{"formula": "Cs2LiMnI6", "sg": "P-3m1, trigonal", "xc": "PBEsol+SOC", "electronic DOS in a window of about ±0.2 eV centered on the Fermi energy [states/eV per atom]": 0.314, "maximum local spin moment [μB]": 3.892, "maximum absolute local orbital moment [μB]": 0.072}
{"formula": "Co2AuCu2In", "sg": "P3m1, trigonal", "xc": "MS-B86bl", "electronic DOS in a window of about ±0.2 eV centered on the Fermi energy [states/eV per atom]": 0.741, "electron spin polarization in an energy window around E_F [%]": -57.16, "maximum local spin moment [μB]": 1.591}
{"formula": "CdHg3Ge2Si2P8", "sg": "C2, monoclinic", "xc": "r²SCAN", "calculated VBM–CBM gap [eV]": 0.00}
{"formula": "Pt2FeNi2Si2", "sg": "C2/m, monoclinic", "case": "↑↑ spin arrangement", "xc": "HISS", "calculated VBM–CBM gap [eV]": 0.00}
{"formula": "InGaV2O8", "sg": "P-1, triclinic", "xc": "PET-OMAD-S (machine-learned potential)", "V/N [A^3/atom]": 10.4}
{"formula": "Nb3Co3Pt2", "sg": "Pmm2, orthorhombic", "xc": "GGA-PBEsol", "V/N [A^3/atom]": 14.4}
{"formula": "Ca2Pd3As", "sg": "R-3m", "xc": "MS2", "remark": "doubtful: it includes the strain energy of another functional's geometry", "formation energy per atom [eV atom⁻¹]": -0.75}
{"formula": "Pd2PTe3", "sg": "P-3m1, trigonal", "xc": "MACE-MPA-0 (machine-learned potential)", "formation energy per atom [eV atom⁻¹]": -0.21}
{"formula": "CaMnAs", "sg": "P4/nmm, tetragonal", "case": "at 4.5 GPa", "xc": "HSE", "remark": "doubtful", "elastic stiffness coefficient c44 [GPa]": 46.10, "Poisson's ratio (Voigt–Reuss–Hill average)": 0.223, "aggregate compressional wave velocity V_P [km s⁻¹]": 5.616, "transverse elastic wave velocity in the polycrystal [km s⁻¹]": 3.354, "θ_D from elastic constants [K]": 406.9}
{"formula": "NbMo8", "sg": "I4/mmm, tetragonal", "case": "(001)-plane biaxial strain: +1%", "xc": "r2SCAN+SOC", "calculated VBM–CBM gap [eV]": 0.00}
{"formula": "MgB4", "sg": "Pnma, orthorhombic", "case": "under biaxial strain of +3.6% in the (001) plane, other dimensions fixed", "xc": "MS-PBEl", "remark": "doubtful: the gap is so narrow that the bands may be inverted", "effective mass of electrons [m0]": 0.44}
{"formula": "BaMn2PSb", "sg": "I4mm, tetragonal", "case": "FM state", "xc": "GGA-PBEsol", "unit cell dimension a [angstrom]": 3.861, "c lattice constant [angstrom]": 13.72, "volumetric mass density [g cm⁻³]": 6.493, "average nearest-neighbor distance ⟨d_NN⟩ [angstrom]": 2.519}
{"formula": "ScHfN", "sg": "P-6m2", "case": "at 5 GPa", "xc": "OFR2", "electronic DOS in a window of about ±0.2 eV centered on the Fermi energy [states/eV per atom]": 0.356}
{"formula": "Ag2P2S7", "sg": "C2/m, monoclinic", "xc": "SCAN+rVV10", "remark": "doubtful: it includes the strain energy of another functional's geometry", "formation energy per atom [eV atom⁻¹]": -0.02}
{"formula": "CSi7", "sg": "P-4m2, tetragonal", "xc": "GGA-PBEsol", "elastic stiffness coefficient c33 [GPa]": 183.2, "elastic stiffness coefficient c44 [GPa]": 80.62, "Poisson's ratio (Voigt–Reuss–Hill average)": 0.246, "empirically estimated Vickers hardness [GPa]": 9.948, "aggregate compressional wave velocity V_P [km s⁻¹]": 8.834, "transverse elastic wave velocity in the polycrystal [km s⁻¹]": 5.124}
{"formula": "Rh4CoSi2", "sg": "R-3m, rhombohedral", "case": "up-up-down magnetic order", "xc": "GGA-PBEsol", "magnetic moment per atom [μ_B/atom]": 0.11}